Simulation summary

Formula  Symmetry  Case  Theory  Result
LaCu2Ga2  P4/nmm  using the SrCu2Ga2 cell parameters  r2SCAN  bulk modulus 83 GPa
Pb2LiCuS2F2  P-4m2  ε_biax = -3.6% in the (001) plane, all other strains zero  r2SCAN  hole mass (harmonic mean over directions) 0.965 m_e; energy relative to the unstrained cell 27.20 meV/atom; mean in-plane stress, positive in tension -7.029 GPa